Computed values

(11-1) monoclinic intermetallic Sr2Pd2In surface (space group C2/c, #15), terminated by In over Sr | DFT-r2SCAN | mean tensile surface stress (τ11 + τ22)/2 0.8 N/m